the formation of NH2NH* and H* from N2H4* on the Ir(111) slab with EtCp preadsorbed at a surface density of 1.9 nm⁻² (1.61 nm² cell) was studied in RPBE//rev-vdW-DF2 (remark: any barrier to entering the layer is left out), where its energy of the transition state relative to the gas-phase reactant equals 0.50 eV.
Within RPBE//rev-vdW-DF2, Al(CH3)3* decomposition into Al(CH3)2* and CH3* on the Rh(211) surface carrying 1.7 acac groups per nm² (1.78 nm² cell, acac: acetylacetonate) (remark: any barrier to entering the layer is left out; only an estimate, as no saddle converged) is found to have an energy of the transition state relative to the gas-phase reactant of -0.65 eV.
Within r2SCAN+rVV10//rev-vdW-DF2, the reaction MoOCl4* → MoOCl3* + Cl* on Mo(321) precovered with 5.4 Al per nm² (1.11 nm² cell) (remark: the same calculation in rev-vdW-DF2 missed its lab check on clean surfaces' barriers) is found to have an energy of the transition state relative to the gas-phase reactant of -5.61 eV and an energy of the transition state less that on the clean surface, both relative to the gas of 1.92 eV.
Within RPBE//rev-vdW-DF2, the reaction Ru(cymene)(chd)* → Ru(cymene)* + chd* on Ru(0001) precovered with 7.5 O per nm² (1.59 nm² cell, chd: 1,3-cyclohexadiene, cymene: p-cymene) (remark: the path may rise further; only an estimate, as no saddle converged) is found to have an energy of the transition state relative to the gas-phase reactant of 1.45 eV.